Calculated properties

crystal	space group	system	theory	remark	result
the gas-phase dissociative electron attachment e⁻ + Hf(vinyl)(NMe2)3 → Hf(vinyl)(NMe2)2 + NMe2⁻	-	-	r2SCAN-D4//ωB97X-D3(BJ)	not checked against measurements	thermochemical threshold energy at 0 K 3.49 eV
HfO2	Pca21	La on Hf's site, charge 0, spin 1/2, about C1 symmetry, nucleus: La with 8 O at 2.29 to 2.97 Å, part of the defect, 2.32 Å from the atom with the most spin	DD-PBE0 on HSE06 geometries	a lower, rearranged state exists; the electron may be partly the host's own	net spin on the atom (in its Voronoi cell) 0.032 electrons
hexagonal lanthanum oxide	P-3m1, trigonal	substitutional silicon on the lanthanum site complexed with substitutional germanium on the lanthanum site, charge 0, C1 but nearly Cs symmetry, local vibrational mode: the highest of 4 found about its light atoms, mainly a stretch of O-Si	r2SCAN meta-GGA	-	share of the mode's kinetic energy (on the defect's Si) 0.47; share of the mode's kinetic energy (on an O 1.64 Å from the defect's Si) 0.42; share of the mode's kinetic energy (on an O 1.66 Å from the defect's Si) 0.05; share of the mode's kinetic energy (on an O 1.67 Å from the defect's Si) 0.02; angle of the motion from the c axis (for the defect's Si) 59 degrees
clean (111) surface of iridium	-	N atom (bonded to C and W) of intact adsorbed W(NtBu)2(NMe2)2, coverage 0.63 per nm²	r2SCAN ΔSCF on r2SCAN+rVV10 geometries	not checked against measurements	initial-state part of the N 1s shift (relative to N bonded to C and W in gaseous W(NtBu)2(NMe2)2, after adding the adsorbate-free surface's work function) 2.12 eV
gas-phase dissociative electron attachment e⁻ + Ru(CO)(tBu-dad) → Ru(CO) + tBu-dad⁻	-	tBu-dad: 1,4-di-tert-butyl-1,4-diazabutadiene	ωB97M-V//ωB97X-D3(BJ)	not checked against measurements; a ground state's spin is unsure	thermochemical threshold energy at 0 K 2.27 eV
non-crystalline In-Zn oxide of metal composition In:Zn = 2:1	-	O atom (bonded to 3 In and 1 Zn; 3.28 Å from the defect) at an O vacancy holding one H (charge +1; as H on metal; the missing O was bonded to 3 In and 1 Zn; nearest metals In at 2.3 Å, In at 2.4 Å, In at 2.4 Å, Zn at 2.7 Å and In at 2.9 Å)	HSE06 on r2SCAN geometries	such values missed their lab check; a learned potential made the glass; the structure isn't a minimum in HSE06; includes a lasting rearrangement of the glass	quadrupole coupling C_Q of ¹⁷O 2.43 MHz
*N2O → *NO + *N over Pt(111)	-	-	harmonic transition-state theory on RPBE//rev-vdW-DF2	an earlier saddle may be higher	log10 of the backward rate constant in s⁻¹ (300 °C, per site at unit coverages) 3.9; log10 of the reaction probability per collision from the gas (300 °C) -11.2
free-standing (100) slab of polar orthorhombic (Pca21) Hf0.5Zr0.5O2 with 6 cation layers	-	polar axis c, Hf and Zr in alternate planes, 1×2 cell, bare, doped with 2 Lu for Hf and 1 O vacancy per 51 Å² cell, dopants in the middle layers	LDA on r2SCAN+rVV10 geometries	not checked against measurements; includes a rearrangement of a face; its sign can depend on which middle layer the dopants took	change on doping in the vacuum-level step (face with the higher vacuum level before doping minus face with the lower vacuum level before doping) -0.34 eV
Al3Ir	P6_3/mmc, hexagonal	Na3As-type structure, in shear on (0001) along [-12-10], other stresses relaxed	RPBE	past the first instability in r2SCAN	true shear stress (at 21% shear strain) 7.51 GPa; true shear stress (at 24.5% shear strain) 8.01 GPa; true shear stress (at 28% shear strain) 8.40 GPa; true shear stress (at 31.5% shear strain) 8.34 GPa; true shear stress (at 35% shear strain) 7.68 GPa
antiparallel bilayer of GaSe-type AlSe on GaSe in AbbA BaaB stacking	-	sites lettered from the bottom, anions in capitals, strained to a common lattice	HSE06 on r2SCAN+rVV10 geometries	not checked against measurements	valence band maximum relative to the vacuum above (at 0.18 of the way from Γ to K) -6.039 eV; share of the valence band maximum on layer 1 from the bottom 60 %; share of the valence band maximum on layer 2 from the bottom 40 %; conduction band minimum relative to the vacuum above (at M) -3.725 eV; share of the conduction band minimum on layer 1 from the bottom 11 %; share of the conduction band minimum on layer 2 from the bottom 89 %
non-crystalline Ga-Zn oxide of metal composition Ga:Zn = 1:2	-	O atom (bonded to 1 Ga and 3 Zn; 2.93 Å from the defect) at an O vacancy (charge 0; the missing O was bonded to 4 Zn; nearest metals Zn at 1.7 Å, Zn at 1.8 Å, Zn at 2.0 Å, Zn at 3.1 Å and Zn at 3.3 Å)	LAK on r2SCAN geometries	such values missed their lab check; a learned potential made the glass	quadrupole coupling C_Q of ¹⁷O 4.00 MHz
the reaction TiCp(NH)Cl3* → Ti(HCl)CpNCl2* on N/Ti-terminated TiN(100)	-	-	rev-vdW-DF2	this method puts whole depositions too far uphill	reaction energy (each species adsorbed separately) 1.90 eV